Simulation summary

According to r2SCAN meta-GGA, Ta2O5 (I4/mmm) (remark: doubtful: it includes the strain energy of another functional's geometry) has a relative energy E_rel (reference: Cmmm structure) of 164.6 meV/atom.